1. Ga4AlPSb4 (R3m), Si-for-Ga substitution (Si_Ga) (site 3 of 4), 1 in 12: N12 ΔE_sub 1.20 eV
2. VNiP (P-62m), Ag-for-Ni substitution (Ag_Ni), 1 in 9: HSE ΔE_sub 3.22 eV
3. Si2GeSn (Ama2), C substituting for Ge, 1 in 8: PET-OMAD-S+D3(BJ) (machine-learned potential) ΔE_sub 1.57 eV
4. GaSe, S substituting for Se (site 1 of 3) in a sheet, 1 in 18: BLYP+D3(BJ) (remark: doubtful: it includes the strain energy of another functional's geometry) ΔE_sub -0.43 eV